tetragonal Al₂NiRhLa (100) surface in P4/nmm, 4.3 Å thick film by HSE06 → electron work function 2.56 eV
cubic pyrochlore Nb₂Ca₂O₇, Mo at the Nb position, substituted fraction x = 1/8 by r²SCAN → substitution energy 3.35 eV
monoclinic Cu₃O₂F₂ in P2₁/c by HSE06 → volume per atom 11.7 Å3/atom
Cd4Zn6Te3SSe6 in Pm by PET-OMat-S (machine-learned potential) → S-wave velocity of the polycrystalline material 1.943 km/s, θ_D from elastic constants 214.6 K
monoclinic TiSr₃Ba₃O₈ in C2/m by HSE06 → crystal density 5.111 g/cm³, average nearest-neighbor distance ⟨d_NN⟩ 2.319 Å, lattice parameter a 10.29 Å, length of lattice vector b 10.33 Å, unit-cell parameter c 7.234 Å, angle between the a and c axes of the conventional cell 134.1 °
scheelite-type ReNaO₄ (101) surface, 9.8 Å thick film by AM05 → E_surf 0.16 J m⁻²
orthorhombic Hf₄C₃O in Cmmm, B at the C position (site 1 of 2), substituted fraction x = 1/12 by r²SCAN → substitution energy 1.09 eV
trigonal Zn₈S₅SeTe₂ in P3m1, neutral Zn vacancy defect (site 3 of 8), 48-atom host supercell, chemical potentials taken from the elemental phases by PET-OMat-S (machine-learned potential) → defect formation enthalpy ΔH_f 2.78 eV
monoclinic NbMg₄CaO₆ in C2/m by optB86b-vdW (remark: doubtful: it includes the strain energy of another functional's geometry) → enthalpy of mixing ΔH_mix from the C2/m end members Mg₅NbO₆ and Ca₅NbO₆ 8.424 meV per atom
monoclinic Al₄InP₂As₃ in Cm by PET-OMat-S (machine-learned potential) → wavenumber of the lowest-lying optical phonon at the Brillouin zone centre (negative if imaginary) 66.89 cm-1
tetragonal Zn₂Pt₂Ba in I4/mmm by r²SCAN+SOC → E_form -0.66 eV per atom
monoclinic Al₂ScY₃N₆ in C2/m by PBEsol → E_form -1.49 eV per atom
vacancy-ordered double perovskite SnRb₂Br₆ by HISS → volume per atom 34.8 Å3/atom
cubic SnS₂ in Fd-3m by r²SCAN → speed of sound (longitudinal, polycrystalline) 4.458 km/s, S-wave velocity of the polycrystalline material 2.640 km/s, θ_D from elastic constants 303.4 K
NiAs-type AlAs, Na at the Al position, substituted fraction x = 1/18 by r²SCAN → substitution energy 0.94 eV
monoclinic MnCr₂TiO₈ in Cm by PET-OMat-S (machine-learned potential) → Hill shear modulus 63.21 GPa, Young's modulus (Voigt–Reuss–Hill average) 166.2 GPa, maximum phonon frequency at Γ (simulation cell) 816.7 cm-1, enthalpy of mixing ΔH_mix from the Cm end members Cr₃MnO₈ and Ti₃MnO₈ -1.555 meV per atom, Poisson's ratio (Voigt–Reuss–Hill average) 0.315, speed of sound (longitudinal, polycrystalline) 7.676 km/s
trigonal ZnCuPtY₃Mg₃ in P3 by r²SCAN → lattice parameter a 7.563 Å, unit-cell parameter c 3.955 Å
rhombohedral AlTi₃C in R-3m, Tl at the Al position, substituted fraction x = 1/7 by r²SCAN → lattice parameter a 5.908 Å, unit-cell parameter c 7.232 Å, average nearest-neighbor distance at the 12-coordinate dopant site 3.011 Å, relative change in volume per atom 0.700 %
PdFeCu3Ni2 in P1 by r²SCAN → net magnetic moment μ 0.62 μ_B/atom
tetragonal InY₅Se₄ in I4/m by PET-OMat-S (machine-learned potential) → E_form -1.51 eV per atom
cubic NbKO₃ in Pm-3m by HSE06 → Hill shear modulus 130.3 GPa, Young's modulus (Voigt–Reuss–Hill average) 321.9 GPa, C11 436.6 GPa, C12 85.80 GPa, C44 106.6 GPa, Poisson's ratio (Voigt–Reuss–Hill average) 0.235; vs observed: C11 = 255 GPa (cubic, high-temperature cubic phase), C12 = 80 GPa (cubic, high-temperature cubic phase), C44 = 90 GPa (cubic, high-temperature cubic phase)
HfTe₅, nanosheet by HISS → calculated widest gap in the density of states around E_F 1.017 eV, calculated electronic gap between occupied and empty levels 1.017 eV
hexagonal Rh₆SrGeAs₃ in P-6m2, neutral antisite Ge on the As sublattice, 33-atom host supercell, chemical potentials taken from the elemental phases by r²SCAN → defect formation enthalpy ΔH_f 0.02 eV
monoclinic Fe₃Pt₂Si₂ in C2/m by PBEsol → net magnetic moment μ 0.86 μ_B/atom